Simulation summary

Within r2SCAN, Pb replacing Hf (Pb$_{\mathrm{Hf}}$) in HfNb$_{3}$V$_{2}$N$_{6}$ [P3m1, no. 156] (1 in 4) (remark: doubtful) is found to have an energy of substitution of 6.87 eV. In replacing Cu (In$_{\mathrm{Cu}}$) in Pt$_{2}$CuAl [P4/mmm, no. 123] (1 in 8) was studied in LDA (remark: doubtful: it includes the strain energy of another functional's geometry), where its energy of substitution equals 0.36 eV. Within PET-OMat-S (machine-learned potential), Ga substituting for Cd in CdHg3STe3 [R3m] (1 in 4) is found to have an energy of substitution of 0.18 eV. Na replacing Nb (Na$_{\mathrm{Nb}}$) (5-fold site) in Ba$_{2}$Nb$_{5}$O$_{9}$ [P4/mmm, no. 123] (1 in 10) was studied in PET-OMat-S (machine-learned potential), where its energy of substitution equals 0.56 eV. Pb replacing In (Pb$_{\mathrm{In}}$) in RaIn$_{2}$P$_{2}$ [P6$_{3}$/mmc, no. 194] (1 in 12) was studied in PBEsol (remark: doubtful), where its energy of substitution equals 0.99 eV. Within optB88-vdW, Bi replacing Se (Bi$_{\mathrm{Se}}$) in Cu$_{2}$HgGeS$_{2}$Se$_{2}$ [C2, no. 5] (1 in 8) (remark: doubtful: it includes the strain energy of another functional's geometry) is found to have an energy of substitution of 1.28 eV. Hf replacing Ca (Hf$_{\mathrm{Ca}}$) (next to 3 Ir and 10 Sn) in Ca$_{2}$RuIrSn$_{4}$ [Amm2, no. 38] (1 in 8) was studied in PET-MAD-S 1.6 (machine-learned potential), where its energy of substitution equals 1.06 eV. Within PBEsol, Sb replacing Ge (Sb$_{\mathrm{Ge}}$) (next to 2 Ni and 1 Pt) in Zr$_{2}$PtNiGe$_{4}$ [Pm, no. 6] (1 in 16) is found to have an energy of substitution of 0.36 eV. Within N12, Y replacing Ba (Y$_{\mathrm{Ba}}$) in BaZrAs$_{2}$O$_{8}$ [C2/m, no. 12] (1 in 4) (remark: doubtful: it includes the strain energy of another functional's geometry) is found to have an energy of substitution of 1.72 eV. Mo substituting for Ta in Ta2GaC MAX phase [P63/mmc] (1 in 16) was studied in PET-OMat-S (machine-learned potential), where its energy of substitution equals 0.68 eV. Ga replacing Fe (Ga$_{\mathrm{Fe}}$) in Cu$_{3}$FeSe$_{4}$ [P$\bar{4}$3m, no. 215] (1 in 4) was studied in PET-OMat-S (machine-learned potential), where its energy of substitution equals -0.12 eV. Al replacing Ni (Al$_{\mathrm{Ni}}$) in Nb$_{2}$PtNi [P4/mmm, no. 123] (1 in 8) was studied in r2SCAN, where its energy of substitution equals -0.58 eV.